Simulation summary

Q: What does PBEsol give for Cu3In2Al (space group P6/mmm)?
A: The e-ph-limited resistivity at 300 K, minimised over current direction is 6.49 μΩ cm, the electrical resistivity anisotropy ratio (max/min) is 1.71, the phonon-limited electrical resistivity at 77 K from the Ziman formula is 1.57 μΩ cm, the phonon-limited TCR at 300 K is 0.356 % per K, the Drude relaxation time at 300 K is 13.8 fs and the DFT-PBEsol intraband plasma frequency is 6.28 eV.

Q: What does PBEsol give for LaRh (space group Pnma)?
A: The e-ph-limited resistivity at 300 K, minimised over current direction is 29.77 μΩ cm, the electrical resistivity anisotropy ratio (max/min) is 2.09, the phonon-limited electrical resistivity at 77 K from the Ziman formula is 9.20 μΩ cm, the phonon-limited TCR at 300 K is 0.34 % per K, the Drude relaxation time at 300 K is 14.3 fs and the DFT-PBEsol intraband plasma frequency is 2.86 eV.

Task: estimate the r2SCAN result for Hf2SnB2 (space group P-6m2).
Answer: e-ph-limited resistivity at 300 K, minimised over current direction 7.30 μΩ cm, electrical resistivity anisotropy ratio (max/min) 1.65, electrical resistivity due to phonon scattering at 77 K, calculated with Ziman's formula and the r2SCAN functional 1.21 μΩ cm, phonon-limited (1/ρ)(dρ/dT) at T = 300 K from r2SCAN 0.396 % per K, Drude momentum relaxation time at T = 300 K calculated with r²SCAN 21.5 fs and r2SCAN plasma frequency 5.20 eV

Task: estimate the PBEsol result for YThS2 (space group P4/mmm, tetragonal).
Answer: e-ph-limited resistivity at 300 K, minimised over current direction 12.19 μΩ cm, electrical resistivity anisotropy ratio (max/min) 1.14 and electrical resistivity of a square nanowire 8 nm wide at 300 K 23.6 μΩ cm

Task: estimate the r2SCAN result for HfSiTe (space group P4/nmm, tetragonal).
Answer: e-ph-limited resistivity at 300 K, minimised over current direction 10.96 μΩ cm, electrical resistivity anisotropy ratio (max/min) 18.36, electrical resistivity due to phonon scattering at 77 K, calculated with Ziman's formula and the r2SCAN functional 1.82 μΩ cm, phonon-limited (1/ρ)(dρ/dT) at T = 300 K from r2SCAN 0.396 % per K, Drude momentum relaxation time at T = 300 K calculated with r²SCAN 22.4 fs and r2SCAN plasma frequency 3.70 eV

Task: estimate the r2SCAN result for Ba2Hg (space group I4/mmm, tetragonal).
Answer: e-ph-limited resistivity at 300 K, minimised over current direction 36.88 μΩ cm, electrical resistivity anisotropy ratio (max/min) 1.22, electrical resistivity due to phonon scattering at 77 K, calculated with Ziman's formula and the r2SCAN functional 9.29 μΩ cm, phonon-limited (1/ρ)(dρ/dT) at T = 300 K from r2SCAN 0.337 % per K, Drude momentum relaxation time at T = 300 K calculated with r²SCAN 9.9 fs and r2SCAN plasma frequency 3.56 eV

Q: What does r2SCAN give for BaMg2Au2 (space group I4/mmm, tetragonal)?
A: The e-ph-limited resistivity at 300 K, minimised over current direction is 12.98 μΩ cm, the electrical resistivity anisotropy ratio (max/min) is 1.58, the electrical resistivity due to phonon scattering at 77 K, calculated with Ziman's formula and the r2SCAN functional is 3.03 μΩ cm, the phonon-limited (1/ρ)(dρ/dT) at T = 300 K from r2SCAN is 0.35 % per K, the Drude momentum relaxation time at T = 300 K calculated with r²SCAN is 15.0 fs and the r2SCAN plasma frequency is 4.70 eV.

Task: estimate the PBEsol result for LiCaAuSn (space group F-43m, cubic).
Answer: e-ph-limited resistivity at 300 K, minimised over current direction 48.65 μΩ cm, electrical resistivity anisotropy ratio (max/min) 1.00, phonon-limited electrical resistivity at 77 K from the Ziman formula 9.96 μΩ cm, phonon-limited TCR at 300 K 0.35 % per K, Drude relaxation time at 300 K 31.4 fs and DFT-PBEsol intraband plasma frequency 1.79 eV

Task: estimate the r2SCAN result for CaNiN (space group P4_2/mmc, tetragonal).
Answer: e-ph-limited resistivity at 300 K, minimised over current direction 2.90 μΩ cm, electrical resistivity anisotropy ratio (max/min) 41.81 and phonon-limited (1/ρ)(dρ/dT) at T = 300 K from r2SCAN 0.45 % per K

Q: What does PBEsol give for Ti3B4Sb (space group P-6m2)?
A: The e-ph-limited resistivity at 300 K, minimised over current direction is 14.51 μΩ cm, the electrical resistivity anisotropy ratio (max/min) is 2.55, the phonon-limited electrical resistivity at 77 K from the Ziman formula is 2.30 μΩ cm, the phonon-limited TCR at 300 K is 0.41 % per K, the Drude relaxation time at 300 K is 16.6 fs and the DFT-PBEsol intraband plasma frequency is 4.03 eV.

Task: estimate the r2SCAN result for Mo3SiP2 (space group P-62m).
Answer: e-ph-limited resistivity at 300 K, minimised over current direction 13.33 μΩ cm, electrical resistivity anisotropy ratio (max/min) 1.97, electrical resistivity due to phonon scattering at 77 K, calculated with Ziman's formula and the r2SCAN functional 1.89 μΩ cm, phonon-limited (1/ρ)(dρ/dT) at T = 300 K from r2SCAN 0.41 % per K, Drude momentum relaxation time at T = 300 K calculated with r²SCAN 12.1 fs and r2SCAN plasma frequency 4.51 eV

Task: estimate the r2SCAN result for Pt5InSi (space group P4/mmm, tetragonal).
Answer: e-ph-limited resistivity at 300 K, minimised over current direction 14.53 μΩ cm, electrical resistivity anisotropy ratio (max/min) 1.28, electrical resistivity due to phonon scattering at 77 K, calculated with Ziman's formula and the r2SCAN functional 3.12 μΩ cm, phonon-limited (1/ρ)(dρ/dT) at T = 300 K from r2SCAN 0.35 % per K, Drude momentum relaxation time at T = 300 K calculated with r²SCAN 14.6 fs and r2SCAN plasma frequency 4.62 eV

Task: estimate the PBEsol result for CsPt4P2 (space group Cmmm, orthorhombic).
Answer: e-ph-limited resistivity at 300 K, minimised over current direction 24.93 μΩ cm, electrical resistivity anisotropy ratio (max/min) 8.26, phonon-limited electrical resistivity at 77 K from the Ziman formula 7.31 μΩ cm, phonon-limited TCR at 300 K 0.36 % per K, Drude relaxation time at 300 K 14.5 fs and DFT-PBEsol intraband plasma frequency 2.95 eV

Q: What does r2SCAN give for La2PI2 (space group P-3m1, trigonal)?
A: The e-ph-limited resistivity at 300 K, minimised over current direction is 36.99 μΩ cm.

Q: What does PBEsol give for TaBeB (space group P-6m2, hexagonal)?
A: The e-ph-limited resistivity at 300 K, minimised over current direction is 13.95 μΩ cm, the electrical resistivity anisotropy ratio (max/min) is 1.13, the phonon-limited electrical resistivity at 77 K from the Ziman formula is 1.64 μΩ cm, the phonon-limited TCR at 300 K is 0.46 % per K, the Drude relaxation time at 300 K is 111.0 fs and the DFT-PBEsol intraband plasma frequency is 1.71 eV.

Task: estimate the r2SCAN result for NaSr3N (space group P6_3/mmc, hexagonal).
Answer: e-ph-limited resistivity at 300 K, minimised over current direction 11.94 μΩ cm